First-principles data

At the PBEsol+D3(BJ) level, LaOS [Cmce] (remark: doubtful) shows a hole effective mass m_h* harmonically averaged over directions of 0.880 m₀.

At the LDA+U level, ordered K₀.₅Li₀.₅HTe [Pm] shows a hole effective mass m_h* harmonically averaged over directions of 0.737 m₀.

According to LAK, trigonal Cl₉Cs₃Sb₂ [P321] (at a pressure of 8 GPa) has a hole effective mass m_h* harmonically averaged over directions of 0.778 m₀.

At the DFT (PBEsol) level, AlAsClCu [R3m] (-1.2% isotropic strain within the (0001) plane) shows a hole effective mass m_h* harmonically averaged over directions of 0.316 m₀, an energy relative to the unstrained structure of 2.557 meV per atom and a mean in-plane stress (negative in compression) of -1.522 GPa.

At the DFT (PBE) level, Al₂O₆ScY [P3m1] shows a hole effective mass m_h* harmonically averaged over directions of 1.294 m₀.

According to PBE+U, GeTiO3 [Pm-3m] (remark: doubtful) has a hole effective mass m_h* harmonically averaged over directions of 1.473 m₀.

At the DFT (r2SCAN) level, HfO₅W [Pmn2₁] (uniaxially strained by -1.5% along [100]) (remark: doubtful) shows a hole effective mass m_h* harmonically averaged over directions of 1.644 m₀.

According to DFT (PBE), GdO₃Sc [Pnma] (+3% uniaxial deformation along [100], cell otherwise fixed) has a hole effective mass m_h* harmonically averaged over directions of 1.008 m₀, a maximum spin magnetic moment on a single atom of 6.778 μB, an energy relative to the unstrained structure of 9.910 meV per atom and a uniaxial stress (tension positive) of 8.504 GPa.

At the DFT (PBEsol) level, In2Ga3P2As3 [Imm2] (at 4 GPa) shows a hole effective mass m_h* harmonically averaged over directions of 0.111 m₀.

At the revTPSS level, GeSiO4 [I-4] (-2.4% biaxial strain in the (110) plane) (remark: doubtful) shows a hole effective mass m_h* harmonically averaged over directions of 3.682 m₀.

At the PBE+D3(BJ) level, ordered In₀.₂₅Ga₀.₇₅Te₀.₅Se₀.₅ [P3m1] (-1% isotropic strain within the (0001) plane) shows a hole effective mass m_h* harmonically averaged over directions of 0.147 m₀, an energy relative to the unstrained structure of 1.716 meV per atom and a mean in-plane stress (negative in compression) of -0.902 GPa.

At the DFT (r2SCAN) level, ordered Zr₀.₈Ti₀.₂O₂ [R-3m] shows a hole effective mass m_h* harmonically averaged over directions of 0.874 m₀.